Tl3Y2PaS6 in C2/m was studied in r2SCAN+rVV10, where its formation energy equals -1.56 eV per atom.
YCuTe2 in P3m1 was studied in r2SCAN+rVV10, where its formation energy equals -1.05 eV per atom.
Within r²SCAN, Rb2HfMoN4 in I-4 is found to have a formation energy of -0.93 eV per atom.
Within r2SCAN+rVV10, C12H16FeN2O8 in P-1 is found to have a formation energy of -0.55 eV per atom.
Within r2SCAN+rVV10, Ca4AsSe2Cl in I4/mmm is found to have a formation energy of -2.16 eV per atom.
Cu2NpCl6 in P21/c was studied in r2SCAN+U+rVV10, where its formation energy equals -1.50 eV per atom.
Within r²SCAN, Ti5ON4 in Immm is found to have a formation energy of -2.08 eV per atom.
Within r2SCAN+U, BaLaFeO4 in Pnma is found to have a formation energy of -2.88 eV per atom.
Within r2SCAN+rVV10, Y6Ge2SiTe3 in C2/m is found to have a formation energy of -1.39 eV per atom.
Na3Tl3HgBr8 in R-3m was studied in r2SCAN+rVV10, where its formation energy equals -1.18 eV per atom.
Ni2CoSbO6 in P1 was studied in r2SCAN+U, where its formation energy equals -1.34 eV per atom.
CsPd2F6 in Fd-3m was studied in r²SCAN, where its formation energy equals -1.85 eV per atom.
Within r²SCAN, Ni2TeSe in Cm is found to have a formation energy of -0.20 eV per atom.
CrPd4Au2 in P1 was studied in r²SCAN, where its formation energy equals -0.12 eV per atom.
Within r²SCAN, LaZnIn in P63mc is found to have a formation energy of -0.60 eV per atom.
Within r2SCAN+rVV10, C15H15NO2 in P-1 is found to have a formation energy of -0.16 eV per atom.